DFT results

Q: What does r2SCAN meta-GGA give for Pd3NiCa2Ge4 (No. 115)?
A: The unscreened Drude plasma frequency ħω_p is 5.20 eV, the minimum unscreened ħω_p over polarizations is 3.26 eV, the first (lowest) plasmon energy is 13.45 eV, the localized surface plasmon resonance quality factor −ε_1/ε_2 at 633 nm is 0.97, the total solar absorptance of an opaque surface is 32 % and the VLT (10 nm film) is 41 %.

Task: estimate the r2SCAN meta-GGA result for η-Fe2C.
Answer: unscreened Drude plasma frequency ħω_p 3.90 eV, minimum unscreened ħω_p over polarizations 3.56 eV, first (lowest) plasmon energy 12.73 eV, total solar absorptance of an opaque surface 44 %, VLT (10 nm film) 23 % and bandwidth of hyperbolic dispersion 0.00 eV

Q: What does r2SCAN meta-GGA give for Ir3Y2Si (No. 194)?
A: The unscreened Drude plasma frequency ħω_p is 3.37 eV, the minimum unscreened ħω_p over polarizations is 2.65 eV, the first (lowest) plasmon energy is 17.18 eV, the total solar absorptance of an opaque surface is 43 %, the VLT (10 nm film) is 25 % and the bandwidth of hyperbolic dispersion is 0.00 eV.

Task: estimate the r2SCAN meta-GGA result for Hg3Ho (No. 194).
Answer: unscreened Drude plasma frequency ħω_p 5.38 eV, minimum unscreened ħω_p over polarizations 5.27 eV, first (lowest) plasmon energy 9.40 eV, localized surface plasmon resonance quality factor −ε_1/ε_2 at 633 nm 1.1, total solar absorptance of an opaque surface 28 % and VLT (10 nm film) 30 %

Task: estimate the r2SCAN meta-GGA result for Pd8Si (No. 139).
Answer: unscreened Drude plasma frequency ħω_p 5.60 eV, minimum unscreened ħω_p over polarizations 5.35 eV, localized surface plasmon resonance quality factor −ε_1/ε_2 at 633 nm 0.66, total solar absorptance of an opaque surface 28 %, VLT (10 nm film) 24 % and bandwidth of hyperbolic dispersion 0.00 eV

Task: estimate the r2SCAN meta-GGA result for Zn4CaSi3 (No. 123).
Answer: unscreened Drude plasma frequency ħω_p 3.60 eV, minimum unscreened ħω_p over polarizations 3.03 eV, first (lowest) plasmon energy 14.81 eV, total solar absorptance of an opaque surface 46 %, VLT (10 nm film) 16 % and bandwidth of hyperbolic dispersion 0.00 eV

Q: What does r2SCAN meta-GGA give for AgPtSrBa (No. 38)?
A: The unscreened Drude plasma frequency ħω_p is 3.61 eV, the minimum unscreened ħω_p over polarizations is 3.13 eV, the first (lowest) plasmon energy is 6.14 eV, the localized surface plasmon resonance quality factor −ε_1/ε_2 at 633 nm is 0.05, the total solar absorptance of an opaque surface is 53 % and the VLT (10 nm film) is 41 %.

Q: What does r2SCAN+rVV10 give for GaSr4P4 (No. 137)?
A: The unscreened Drude plasma frequency ħω_p is 1.73 eV, the minimum unscreened ħω_p over polarizations is 1.62 eV, the first (lowest) plasmon energy is 13.35 eV, the total solar absorptance of an opaque surface is 75 %, the VLT (10 nm film) is 66 % and the bandwidth of hyperbolic dispersion is 0.00 eV.

Task: estimate the r2SCAN meta-GGA result for IrLuK2O6 (No. 225).
Answer: unscreened Drude plasma frequency ħω_p 1.63 eV, first (lowest) plasmon energy 0.56 eV, energy width of the transparent range above the plasmon 0.00 eV, total solar absorptance of an opaque surface 65 %, VLT (10 nm film) 46 % and mean imaginary part of the interband dielectric function from 800 to 2500 nm 7.2

Task: estimate the r2SCAN meta-GGA result for HfZrAs2S2 (Imm2).
Answer: unscreened Drude plasma frequency ħω_p 1.84 eV, minimum unscreened ħω_p over polarizations 0.87 eV, first (lowest) plasmon energy 20.28 eV, total solar absorptance of an opaque surface 57 %, VLT (10 nm film) 29 % and bandwidth of hyperbolic dispersion 0.21 eV

Task: estimate the r2SCAN meta-GGA result for Sn3ZnZr5 (No. 193).
Answer: unscreened Drude plasma frequency ħω_p 2.78 eV, minimum unscreened ħω_p over polarizations 1.90 eV, first (lowest) plasmon energy 16.57 eV, total solar absorptance of an opaque surface 49 %, VLT (10 nm film) 27 % and bandwidth of hyperbolic dispersion 0.00 eV

Task: estimate the r2SCAN meta-GGA result for LaAlGe (P-6m2).
Answer: unscreened Drude plasma frequency ħω_p 2.33 eV, minimum unscreened ħω_p over polarizations 2.13 eV, first (lowest) plasmon energy 14.04 eV, localized surface plasmon resonance quality factor −ε_1/ε_2 at 633 nm 0.09, total solar absorptance of an opaque surface 45 % and VLT (10 nm film) 36 %

Task: estimate the r2SCAN meta-GGA result for Sc3CBi (No. 63).
Answer: unscreened Drude plasma frequency ħω_p 3.20 eV, minimum unscreened ħω_p over polarizations 1.33 eV, first (lowest) plasmon energy 16.13 eV, total solar absorptance of an opaque surface 55 %, VLT (10 nm film) 35 % and bandwidth of hyperbolic dispersion 0.00 eV

Q: What does r2SCAN meta-GGA give for RuMoNb2 (No. 123)?
A: The unscreened Drude plasma frequency ħω_p is 4.41 eV, the minimum unscreened ħω_p over polarizations is 4.24 eV, the first (lowest) plasmon energy is 10.67 eV, the localized surface plasmon resonance quality factor −ε_1/ε_2 at 633 nm is 0.22, the total solar absorptance of an opaque surface is 35 % and the VLT (10 nm film) is 12 %.

Task: estimate the r2SCAN meta-GGA result for Ru5TaZr2Si2 (No. 127).
Answer: unscreened Drude plasma frequency ħω_p 2.60 eV, minimum unscreened ħω_p over polarizations 0.68 eV, first (lowest) plasmon energy 21.04 eV, total solar absorptance of an opaque surface 48 %, VLT (10 nm film) 16 % and bandwidth of hyperbolic dispersion 0.21 eV

Task: estimate the r2SCAN meta-GGA result for ZnMg14Si (No. 187).
Answer: unscreened Drude plasma frequency ħω_p 5.07 eV, minimum unscreened ħω_p over polarizations 4.85 eV, first (lowest) plasmon energy 11.52 eV, localized surface plasmon resonance quality factor −ε_1/ε_2 at 633 nm 2.0, total solar absorptance of an opaque surface 14 % and VLT (10 nm film) 18 %